NiV9O15 [#2] by r²SCAN+U => bulk modulus 225 GPa
dolomite-type SrSn(BO3)2 [#148] by r2SCAN => shear modulus 53 GPa, Young's modulus 138 GPa
Na5SiP3 [P21/c] by HSE06 => theoretical band gap 2.03 eV
orthorhombic Mn2B, (100)-oriented surface by r2SCAN => surface energy 2.63 J/m2
D022-TiGa3, (001)-oriented surface by r2SCAN => surface energy 1.55 J/m2
OsSn [#198] by HSE06 => theoretical least direct gap 0.67 eV
La2MgO4 [Cmce], (111) surface by r2SCAN => surface energy 1.05 J/m2
ScMnGe2 [#55] by r2SCAN => volume 16.7 Å³/atom
LiCaH [#129] by the RPA on a reaction (on r²SCAN's orbitals, with some energies from r²SCAN) (remark: from its rivals) => mean energy to give off all its H2 by the RPA 1.79 eV per molecule
Mn3Ni [#194] by r2SCAN => formation energy -0.12 eV/atom
stillwellite-type BaBAsO5 by r2SCAN => theoretical band gap 4.58 eV
Th2C [#166], spin polarization neglected by r2SCAN => bulk modulus 61 GPa
Fe3Al2Ge [#194] by r2SCAN => density 6.22 g/cm³, energy above competing phases 52 meV/atom, cohesive energy 4.32 eV/atom, states at Fermi level 0.33 per eV per atom
NaAlS2 [#122] by r2SCAN => density 2.10 g/cm³, energy above competing phases -56 meV/atom, cohesive energy 4.07 eV/atom
Sr2Al3Si [#25], (012)-oriented surface by r2SCAN => surface energy 0.88 J/m2
Cu5O2(AsO4)2 [P-1] by HSEsol => largest atomic moment 0.73 μB, magnetisation 0.00 T, lead of parallel spins over the best other order -8 meV per magnetic atom